Calculated properties

Calculations on RhBe4B (R3m) with PBE yield a V/N of 8.2 Å³/atom.
Calculations on MgZrCu2 (P4/mmm) (spin polarization neglected) with r2SCAN yield an incompressibility of 102 GPa.